Simulation summary

Q: What does PET-OMat-S (machine-learned potential) give for Ta3Co7NiAl in P3m1?
A: The lowest q = 0 optical phonon frequency ν_opt (minus sign if imaginary) is 26.33 1/cm.

Experiment gives Fe3N (ε, P6322) a saturation moment per atom of 1.49 μB (298 K).
Q: What does DFT-LDA give for hexagonal Fe3N in P-6m2?
A: The magnetic moment per atom is 0.55 μB per atom.

Task: estimate the DFT-LDA result for cubic TiMn2 in Fd-3m (noncoplanar tetrahedral spin state).
Answer: average DOS within approximately ±0.2 eV of the Fermi level 1.619 states/eV per atom and maximum atom-resolved spin moment 0.000 μB

Q: What does PBEsol+SOC give for CsCl-type MnRh (up-up-down magnetic order)?
A: The calculated Eg is 0.00 eV.

Task: estimate the r2SCAN+rVV10 result for tetragonal NiPdCu4Zn6 in I4/mmm.
Answer: calculated Eg 0.00 eV

Task: estimate the DD-PBE0 result for Cs2PoBr6 in Fm-3m.
Answer: calculated Eg 4.15 eV

When YCo3 (R-3m) is measured, a = 5.004, c = 24.36 Å (PuNi3 type, powder, Debye-Scherrer X-ray diffraction).
Q: What does DFT (PBEsol) give for rhombohedral YCo3 in R-3m?
A: The lattice parameter along the a axis is 4.902 Å, the length of lattice vector c is 24.04 Å, the ρ is 7.939 g/cm3, the mean nearest-neighbour distance is 2.512 Å, the minimum first-shell distance around Co is 2.395 Å and the distance from Co to its farthest first-shell neighbor is 2.498 Å.

Task: estimate the SevenNet-l3i5 (machine-learned potential) result for orthorhombic Sn2Te2Se in Cmc21.
Answer: lowest q = 0 optical phonon frequency ν_opt (minus sign if imaginary) 25.12 1/cm

Task: estimate the DFT-LDA result for hexagonal Mn4SiC2As in P-6m2 (remark: not the ground state).
Answer: magnetic moment per atom 0.63 μB per atom

Task: estimate the r2SCAN meta-GGA result for rhombohedral Mg2SrUO6 in R-3.
Answer: lowest q = 0 optical phonon frequency ν_opt (minus sign if imaginary) 101.2 1/cm, ε∞ (isotropic average) 3.705, directionally averaged long-wavelength refractive index 1.925 and signed birefringence (nε − nω) 0.135

Q: What does HISS give for tetragonal MoAu8 in I4/mmm (at the lattice parameters of MoIr8)?
A: The average DOS within approximately ±0.2 eV of the Fermi level is 0.312 states/eV per atom, the DOS spin polarization near EF is -4.69 % and the maximum atom-resolved spin moment is 2.712 μB.

Q: What does r2SCAN+rVV10 give for Ba4Zr3TiO12 in P4/mmm (at 8 GPa) (remark: doubtful)?
A: The hole effective mass (harmonic mean over directions) is 1.416 mₑ.